* KRhSn2S6 [P-31m]: r2SCAN energy released on O2 uptake 4.04 eV per molecule, O2 mass uptake (step 1) 16.8 %
* Pt2ThGe2 [P2_1/c], spin-unpolarized: r2SCAN density 13.35 g/cm3, cohesive energy (E_coh) 6.01 eV atom⁻¹, density of states at the Fermi energy 0.329 per eV per atom